When the band of the bend of SH bonded to Hf (mixed with the bend of OH bonded to Hf and Si; one mode per cell) at the reacting site after the step O-Hf(OMe)3* + H2S → O-Hf(OMe)2(SH)* + MeOH (earlier: Hf(OMe)4 monomer binds at O-H and loses OMe as MeOH) on α-cristobalite SiO2(101) surface with 4.9 single silanol groups per nm² (1.6 nm² cell) is calculated with r2SCAN+rVV10 (remark: the product may have lower forms; less sure, as it couples to atoms that were held), the contribution of the assigned motion to the band is 47 %.